DFT results

Hf<sub>4</sub>ZrS<sub>8</sub>Te<sub>2</sub> (space group P3m1), neutral S monovacancy (site 4 of 8), 45-atom cell, from the pure elements
functional: rev-vdW-DF2
remark: doubtful: it includes the strain energy of another functional's geometry
energy of formation: 4.5 eV

SrPdZnGa<sub>2</sub> (space group I-4m2), neutral Zn-on-Pd antisite defect, 25-atom cell, from the pure elements
functional: r2SCAN+D3(BJ)
energy of formation: 0.6 eV

Nb<sub>7</sub>Mo (space group I4/mmm)
functional: r2SCAN meta-GGA
density of states N(E) averaged over approximately E<sub>F</sub> ± 0.4 eV: 1.243 states/eV per atom

polonium(IV) oxide (space group Fm-3m)
functional: r2SCAN0
theoretical largest energy gap near the Fermi level: 3.504 eV
theoretical gap between the highest occupied and lowest unoccupied levels: 3.504 eV